Calculated properties

r2SCAN+U run on Ca2W3O8 (Cm, no. 8) finished: W 5d PDOS per atom integrated over occupied states = 3.7, centre of gravity of the occupied W 5d states with respect to the top of the valence band = -4.06 eV, O 2p PDOS per atom integrated over occupied states = 5.0, centre of gravity of the occupied O 2p states with respect to the top of the valence band = -4.55 eV